Computed values

According to r²SCAN+U, FeF2 (iron(II) fluoride) (I-42d, no. 122) has a density of 2.03 g/cm³ and an energy above competing phases of 278 meV/atom. In the lab, FeF2 (rutile, P42/mnm) shows a density of 4.28 g/cm³.
At the DFT-r2SCAN level, SrB2O4 (strontium metaborate) (P21/c, no. 14) shows a density of 4.08 g/cm³, an energy above competing phases of -13 meV/atom and a cohesive energy of 6.57 eV/atom.
At the r²SCAN+rVV10 level, AcLaF6 (Pmma, no. 51) shows a density of 6.98 g/cm³ and a cohesive energy of 6.25 eV/atom.
According to DFT-r2SCAN, K2GeSi (C2/c) has a density of 2.32 g/cm³, an energy above competing phases of 13 meV/atom and a cohesive energy of 2.77 eV/atom.